Computed values

* Lu2Sc2S3O4 (Amm2): HSE06 maximum zone-centre vibrational frequency of the computational cell 577.4 cm⁻¹, E_mix (ref. Lu4S3O4 and Sc4S3O4, both Amm2) -0.599 meV atom⁻¹
* Ba2LaBiO6 (C2/m): r²SCAN+D3(BJ)-ATM calculated energy gap 2.7 eV [experiment: optical gap = 1.77 eV (monoclinic double perovskite, powder, diffuse reflectance)]
* CaF2-type NiSi2, under biaxial strain of +1.2% in the (111) plane: GFN1-xTB (tight binding) lowest ω_opt(Γ) (< 0 if imaginary) 167.1 cm⁻¹
* AgPbBr3 (Pm), under biaxial strain of +1.2% in the (001) plane: r2SCAN out-of-plane strain ε_⊥ for the (001) orientation -1.611 %
* AgInCl4 (I-4), at 3 gigapascals: r2SCAN lowest ω_opt(Γ) (< 0 if imaginary) 33.59 cm⁻¹
* NbWTiC3 (P3m1): BEEF-vdW near-Fermi-level density of states (DOS, window half-width ≈ 0.2 eV) 0.505 states/eV per atom
* In2Al2NSb3 (P3m1): LDA E_f 0.1 eV per atom
* BaAl2Se2Te2 (Cccm), -2% uniaxial strain along [100]: LDA calculated energy gap 2.0 eV
* Ca2HfZrGe2O10 (P-1): r2SCAN (remark: doubtful: the cell and its end members may not have kept one structure) E_mix (ref. CaHfGeO5 and CaZrGeO5, both C2/c) -2.217 meV atom⁻¹
* BaAgI2Br (C2): PBEsol lowest ω_opt(Γ) (< 0 if imaginary) 23.67 cm⁻¹, one-third of the trace of the high-frequency dielectric tensor 4.474, directionally averaged long-wavelength refractive index 2.115
* YSc2AlN4 (R-3m), biaxially strained by +1.6% in the (10-10) plane, cell otherwise fixed: PET-OMat-S (machine-learned potential) (remark: without LO-TO splitting) maximum zone-center phonon frequency (no LO-TO splitting) 625 cm⁻¹
* PtTeBr2 (P21/m), lattice fixed to that of PtTeCl2: DSH calculated E_g^dir 1.865 eV
* NiAuCu2Sn8 (I4/mmm): HSE06 calculated energy gap 0.0 eV
* TiSe2 (P63mc), under biaxial strain of -1.6% in the (0001) plane: optB88-vdW lowest ω_opt(Γ) (< 0 if imaginary) 26.03 cm⁻¹
* Ti4MoCu3 (P4/mmm), lattice fixed to that of Ti4MoRu3: HSE12s net magnetization 0.4 Bohr magnetons per atom
* Ba3CaIr2Ag2N2 (Fmmm): LAK near-Fermi-level density of states (DOS, window half-width ≈ 0.4 eV) 0.372 states/eV per atom
* NiZnGa (Pmmm): LDA near-Fermi-level density of states (DOS, window half-width ≈ 0.2 eV) 0.365 states/eV per atom, Fermi velocity averaged over the Fermi surface 7.300 10⁵ m/s
* Co3PtN (Pm-3m), under biaxial strain of +1% in the (001) plane: HSE06 calculated energy gap 0.0 eV
* Ag2InAlS2Se2 (P1): MACE-MPA-0 (machine-learned potential) E_f -0.6 eV per atom
* AlNbO4 (Cmmm): LDA electron band mass 0.84 m0
* CsCu2BiCl6 (R-3), at 1.5 GPa: LDA atomic volume 29 Å³ per atom
* In3As2Sb (Pmn21): HSE06 (remark: doubtful: it includes the strain energy of another functional's geometry) E_f -0.3 eV per atom
* Pt2Te2ClF3 (P1): r²SCAN+rVV10 calculated energy gap 1.7 eV
* GaTaO4 (C2/m): LDA hole effective mass (harmonic mean over directions) 2.808 m0